First-principles data

According to r2SCAN+SOC, mobile holes (h⁺) in SrSnF6 [Fm-3m] (remark: The holes are so heavy that they may hop rather than move in bands, which the calculation assumes) has a thermopower S with 1e+18 carriers/cm³ at 300 K of 850 μV K⁻¹, a thermopower S with 1e+19 carriers/cm³ at 300 K of 652 μV K⁻¹, a thermopower S with 1e+20 carriers/cm³ at 300 K of 454 μV K⁻¹ and a thermopower S with 1e+21 carriers/cm³ at 300 K of 255 μV K⁻¹.
According to r2SCAN+SOC, mobile holes (h⁺) in Ag2SnSeS2 [Cmc2_1] (remark: The undoped crystal's own electrons and holes change the coefficient by 10 μV/K or more up to 10¹⁹ per cm³ at 600 K and up to 10²⁰ at 900 K, and the second set's often at heavier doping and lower temperature too. Those values, of which some even have their sign reversed, hang on the gap, and on giving electrons and holes the same relaxation time. r2SCAN usually makes a gap too narrow. HSE06 gives these bands a gap of 1.04 eV) has a thermopower S with 1e+18 carriers/cm³ at 600 K of 45 μV K⁻¹, a thermopower S with 1e+19 carriers/cm³ at 600 K of 501 μV K⁻¹, a thermopower S with 1e+20 carriers/cm³ at 600 K of 324 μV K⁻¹ and a thermopower S with 1e+21 carriers/cm³ at 600 K of 139 μV K⁻¹.
At the r²SCAN level, praseodymium oxyselenide (Pr2O2Se) [P-3m1] shows a 298 K rms displacement ⟨u_c²⟩^(1/2) of praseodymium atoms of 0.067 Å, a root-mean-square displacement of praseodymium perpendicular to the c axis at 298 K of 0.068 Å, a 298 K rms displacement ⟨u_c²⟩^(1/2) of oxygen atoms of 0.078 Å, a root-mean-square displacement of oxygen perpendicular to the c axis at 298 K of 0.081 Å, a 298 K rms displacement ⟨u_c²⟩^(1/2) of selenium atoms of 0.072 Å and a root-mean-square displacement of selenium perpendicular to the c axis at 298 K of 0.081 Å.
At the r2SCAN+SOC level, AsS2 [C2] shows a σ/τ (undoped, best-conducting axis, 900 K) of 0.00012 ×10¹⁸ per Ω m s, an electrical conductivity divided by relaxation time (undoped, second-best conducting axis, 900 K) of 0.00011 ×10¹⁸ per Ω m s and an undoped σ/τ along the least conducting axis at 900 K of 3.6e-05 ×10¹⁸ per Ω m s.
At the r2SCAN+U and HSE06 level, Sr6YFe(BO3)6 [R-3] shows an optical dielectric constant of 3.07, an ionic part of the relative permittivity of 7.79, a refractive index (RI) of 1.75, a birefringence δ of 0.032, a reflectivity below the band gap of 0.075 and an electronic contribution to the polarizability of 38.5 Å³ per formula unit.
According to r²SCAN, MgSeF6 [P2_1/c] (remark: without LO-TO splitting) has a maximum zone-center phonon frequency (no LO-TO splitting) of 595 cm^-1.
At the r²SCAN level, Mg3HgS4 [Pmn2_1] shows an average LO phonon energy of 36 meV.
According to r²SCAN, tritin tetroxide (Sn3O4) [P4_2/mbc] (at T = 300 K) has a κ_lat of 6.9 W m-1 K-1, a lattice thermal conductivity without isotope scattering of 7.0 W m-1 K-1, a κ_ph with boundary scattering for 100 nm grains of 3.8 W m-1 K-1, a lattice heat diffusivity of 3.4 mm²/s, a ρc_v of 2.02 MJ/(m³ K) and a heat-capacity-weighted anharmonic linewidth-to-frequency ratio in percent of 1.7.